r²SCAN gives intermetallic BaNiRhZn (R3m) an optical reflectivity R at 450 nm of 50 %, an optical reflectivity R at 550 nm of 47 %, an optical reflectivity R at 633 nm of 50 % and an optical reflectivity R at 650 nm of 50 %.
r²SCAN predicts that titanium phosphide (Ti₃P) (P4₂/n) has an elastic shear modulus of 87.2 GPa, a Young modulus of 219 GPa, a negative ratio of transverse to axial strain of 0.26, a ρ_calc of 4.72 g/cm³, a bulk modulus (K) of 150 GPa and a universal anisotropic index of 0.01. Experiment gives it a density of 4.64 g/cm³ (X-ray).